First-principles data

Q: What does r2SCAN give for the (102) surface of NiPdTe (P4/nmm) (no spin) (remark: perhaps lowered by a distortion)?
A: The specific surface energy is 0.5 J/m².

Q: What does r2SCAN give for the (211) facet of cubic Ru16AlSi15 (Fm-3m, #225)?
A: The specific surface energy is 2.2 J/m².

Q: What does r2SCAN+rVV10 give for the (100) facet of tetragonal Tl2PdBr4 (P4/mmm, #123)?
A: The specific surface energy is 0.2 J/m².

Task: estimate the r2SCAN result for the (10-12) facet of hexagonal Tb5Ge3C (P6_3/mcm, #193).
Answer: specific surface energy 1.0 J/m²

Q: What does r2SCAN+D4 give for the (11-20) facet of rhombohedral BiAsSe3 (R3m, #160)?
A: The specific surface energy is 0.4 J/m².

Q: What does r2SCAN+rVV10 give for the (112) facet of tetragonal Ba3AlO5 (I4/mcm, #140)?
A: The specific surface energy is 0.9 J/m².

Q: What does PBEsol give for the (116) facet of tetragonal WPd7 (I4/mmm, #139)?
A: The specific surface energy is 1.9 J/m².

Q: What does r2SCAN give for the (102) facet of orthorhombic MnFe (Pmma, #51)?
A: The specific surface energy is 2.0 J/m².

Q: What does r2SCAN+rVV10 give for the (110) facet of orthorhombic Mg2SnGeN4 (Pmn2_1, #31)?
A: The specific surface energy is 1.9 J/m².

Task: estimate the r2SCAN result for the (112) surface of Sr4Ca11CrO16 (I4/mmm).
Answer: specific surface energy 1.5 J/m²

Task: estimate the r2SCAN+rVV10 result for the (110) facet of tetragonal Cs3ZnBr5 (I4/mcm, #140).
Answer: specific surface energy 0.2 J/m²

Q: What does r2SCAN+rVV10 give for the (017) facet of orthorhombic Cs3In2Bi2 (Immm, #71) (remark: perhaps lowered by a distortion)?
A: The specific surface energy is 0.3 J/m².

Task: estimate the r2SCAN result for the (211) facet of cubic WSi (P2_13, #198).
Answer: specific surface energy 2.6 J/m²

Task: estimate the r2SCAN result for the (111) surface of BaPd2Zn2 (Fddd).
Answer: specific surface energy 0.7 J/m²

Task: estimate the r2SCAN result for the (10-12) facet of hexagonal Zr5Sb3 (P6_3/mcm, #193).
Answer: specific surface energy 1.1 J/m²

Task: estimate the r2SCAN result for the (100) facet of monoclinic Cu2HgSiSe2S2 (C2, #5) (remark: may be polar).
Answer: specific surface energy 0.7 J/m²